compound; space group; system; theory; result
Al2ZrO5; #63; -; HSE03; theoretical energy gap 6.20 eV
rock-salt CdTe; Fm-3m; -4.5% biaxial strain in the (001) plane, other dimensions held; revPBE; "DOS within ~0.2 eV of EF 0.373 states/eV per atom; average band velocity magnitude at EF 6.066 10⁵ m/s"